Calculated properties

Within RPBE//r²SCAN+rVV10, the etch step (*Si)GeH2(OH) + HF(g) → *SiH + GeH2F(OH)(g) (HF breaking the last Ge-Si back bond) on Si(111), with one H on each top Si atom (1.15 nm² cell) (remark: not checked against measurements) is found to have a pre-reaction adsorption energy, negative for a bound state of -0.29 eV, a ΔE_rxn (separated reactants → separated products) of -0.49 eV, a ΔE from separated reactants to adsorbed products, prior to desorption of -0.32 eV and a reaction energy of the product desorption step of -0.17 eV.
Within HSE06-D3(BJ)//r²SCAN+rVV10 with a ωB97M-V cluster correction, the reaction O-MoCl4* + H2S → O-MoCl3(SH)* + HCl (co-reactant's ligand exchange; following O-H* + MoCl5 → O-MoCl4* + HCl; the grafted Mo is bonded to one O of the surface) on OH-terminated α-cristobalite SiO₂(101), 4.9 single SiOH/nm² (surface supercell of 1.63 nm²) (remark: not checked against measurements) is found to have an adsorption energy prior to reaction, negative for binding of -0.66 eV, a ΔE_rxn from the separated reactants to the separated products of 0.06 eV, an energy of the adsorbed products relative to the separated reactants, before desorption of -0.40 eV and an E_des (product) of 0.46 eV.